We ran PBEsol (partly with r2SCAN force constants) + T-matrix and Boltzmann transport on an As_Ga center in monoclinic Ga₂O₃ (octahedral Ga site, neutral charge state, defect concentration 1 × 10²⁰ cm⁻³, directionally averaged) (remark: the same calculation in r2SCAN missed its lab check) and found that its lattice thermal conductivity at 200 K is 24.5 W/(m K), its lattice thermal conductivity at 400 K is 11.4 W/(m K) and its lattice thermal conductivity at 600 K is 7.49 W/(m K).
When the Pt_Si–Hᵢ pair in diamond cubic Si in Fd3̄m (total magnetization (μB): 1 for q = 0, 0 for q = -1) is calculated with DD-r2SCAN (remark: the spin is unsure; such values missed their lab check), the vertical emission energy if radiative (electron capture at charge 0) is 0.31 eV, the vertical photoionization energy (electron release from charge -1) is 0.58 eV, the vertical emission energy if radiative (hole capture at charge -1) is 0.57 eV and the vertical photoionization energy (hole release from charge 0) is 0.84 eV.
We ran DFT-LDA on wurtzite ZnO doped with 25% Ca on the cation sites ((0001) film, +1% biaxial strain, one Zn₃₆Ca₁₂O₄₈ SQS) (remark: not checked against measurements) and found that its static permittivity perpendicular to c (at fixed strain) is 8.74 and its static permittivity along c (at fixed strain) is 11.03.
When an F atom (bonded to 2 Mo of the surface; F-surface Mo 2.08 to 2.20 Å) of reacted NF3 (split into N (on Mo) and 3 × F (on Mo)) on O(2×1)/Mo(110) with threefold-hollow adsorption at θ_O = 0.5 (coverage = 0.89/nm2) is calculated with RPBE ΔSCF on r2SCAN+rVV10 geometries (remark: its lab check passed, but had no case like this; other products may be lower), the core-level F 1s binding energy (from the Fermi level, calibrated to one measured line) is 683.47 eV.
We ran HSE06 ΔSCF on r2SCAN+rVV10 geometries on a C atom (in C6H10; bonded to 2 C, and to Si of the surface) of reacted 3-hexyne (inserted into a surface Si-N bond) on amorphous Si3N4 with 4.3 NH2 and 4.3 NH per nm² (coverage 0.86 per nm²) (remark: its lab check passed, but had no case like this; one small patch, and a learned potential made the glass; the surface is metastable, as it has a lower form; other products may be lower) and found that its core-level C 1s binding energy (from the vacuum level of the adsorbate-free surface, calibrated to one measured line) is 287.04 eV.
We ran LAK on r2SCAN geometries on an In atom (bonded to 5 O; 3.81 Å from the defect) at interstitial H (charge -1; as H on metal; nearest metals In at 1.9 Å, In at 2.0 Å, In at 3.6 Å, In at 3.7 Å and In at 3.7 Å) in InGaZnO₄ (amorphous, low density, 5.53 g/cm³) (remark: such values missed their lab check, which had only other elements; a learned potential made the glass; usually not the lowest form at this charge) and found that its quadrupole coupling C_Q of ¹¹⁵In is 146 MHz.
We ran CCSD(T)//ωB97X-D3(BJ) on gaseous B(CO) (name: carbonylboron) (remark: not checked against measurements) and found that its vertical ionization energy is 9.76 eV, its adiabatic ionization energy is 8.23 eV, its vertical electron affinity is 1.61 eV, its adiabatic electron affinity is 1.78 eV and its anion vertical detachment energy is 1.82 eV.
When the reaction SiH2* → SiH* + H* (decomposition of an adsorbed fragment; the group's H moves to a surface Ge atom that is two bonds from its site) bridging the two atoms of one dimer (Ge and Ge) on otherwise clean Ge(001)-2×1, strained by −1.5% in its plane (2.48 nm² cell) is calculated with transition-state theory on r2SCAN+rVV10 (remark: this method missed its lab check on barriers), the log10 of the rate constant of crossing the barrier in s⁻¹ (300 °C) is 1.8, the log10 of the rate constant of crossing the barrier in s⁻¹ (400 °C) is 3.4 and the log10 of the rate constant of crossing the barrier in s⁻¹ (500 °C) is 4.6.
We ran HSE06 + transition-state theory with a kT/h prefactor on near-interface regular oxygen atom, a-Al₂O₃ on a-InGa₃Zn₂O₈ (4.0 Å into the amorphous InGa3Zn2O8 from interface 1, total charge +1, reaction: O-H → H on another O, sought towards the channel's middle) (remark: one path at one site in one model; the products have a lower arrangement; not checked against measurements) and found that its log10 of the zero-point-corrected reverse rate per second (at 125 °C) is 6.2 and its log10 of the zero-point-corrected reverse rate per second (at 400 °C) is 9.2.
When a Ga_Al center in RuAl in Pm3̄m is calculated with r2SCAN meta-GGA, the relaxation volume (216-site supercell) is 0.4 Å³, the distance from the defect atom to the nearest Ru atom is 2.58 Å and the Bader charge of the Ga defect atom is 0.45 e.
When the reaction RhF6* + BH2* → RhF5* + BH2F* on Rh(111) is calculated with harmonic transition-state theory on rev-vdW-DF2 (remark: this method missed its lab check on barriers; further bonds break past the saddle), the log10 of the forward rate constant in s⁻¹ (200 °C, per site at unit coverages) is 8.6, the log10 of the forward rate constant in s⁻¹ (300 °C, per site at unit coverages) is 9.4, the log10 of the forward rate constant in s⁻¹ (400 °C, per site at unit coverages) is 9.9 and the log10 of the backward rate constant in s⁻¹ (300 °C, per site at unit coverages) is 2.3.
We ran r2SCAN+rVV10 on an Al atom (in C4H10AlO; bonded to O and C, and to 2 Ru of the surface) of reacted AlMe2(OiPr) (split into C4H10AlO (on Ru) and CH4 (with H from the slab, with no bond to the surface)) on Ru(0001) slab with H adatoms in threefold fcc sites at full monolayer coverage (coverage = 0.99/nm2) (remark: other products may be lower) and found that its bond length Al-O is 1.74 Å, its bond length Al-C is 1.95 Å, its shortest bond length Al-Ru (to the surface) is 2.56 Å, its longest bond length Al-Ru (to the surface) is 2.58 Å and its height above the adsorbate-free surface's top heavy atom is 2.2 Å.